Simulation summary

Formula	Symmetry	Case	Functional	Result
A15 V3Sn	Pm-3n	Mo on the Sn site (Mo_Sn), 1 in 8	DFT (r2SCAN)	density of states within about 0.4 eV of the Fermi level 1.147 states/eV per atom
ordered Mg0.5Cd0.5S0.75Se0.25	Cmmm	neutral Cd monovacancy (V_Cd), 32-atom cell, from the pure elements	DFT (PBEsol)	defect formation energy 2.49 eV
HfMnAu4	P4/mmm	(101) surface, 9.6 Å film	DFT (PBEsol)	net moment 0.69 μB/atom
VPt14Zn	P4/mmm	neutral O at an interstitial site (O_i), 32-atom cell	DFT (r2SCAN)	largest shift of a host atom 0.564 Å
CoRh3Sb8	P1	-	DFT (PBEsol)	energy of mixing from RhSb2 and CoSb2 in the P21/c structure 6.851 meV/atom
Ti2ZrMoSe8	-	S on the Se site (S_Se) (next to 1 Mo and 2 Ti) in a sheet, 1 in 16	DFT (r2SCAN)	substitution energy -0.31 eV
Y2MnGa8	Cmmm	-	DFT (PBEsol)	density of states within about 0.4 eV of the Fermi level 0.475 states/eV per atom; spin polarisation near the Fermi level -30.94 %; largest spin moment on one atom 1.740 μB
Rb2Li4Br5Cl	C2	-	vdW-DF-cx	mean electron mass 0.36 m_e